Computed values

IrNi7GeSi7 (Pm), Zn_Ni (site 7 of 7), on 1 of 14 sublattice sites
functional: DFT-r2SCAN
a: 5.181 Å
lattice parameter b: 3.419 Å
c-axis lattice parameter: 11.37 Å
average nearest-neighbor distance at the 10-coordinate dopant site: 2.595 Å
relative change in mean atomic volume: 1.440 %

MgLa2P2, slab cut parallel to the (100) plane, film thickness ~12 Å, plane indexed on the ordered lattice, Sc replacing the outermost La atoms
functional: DFT-PBEsol
electron work function: 3.42 eV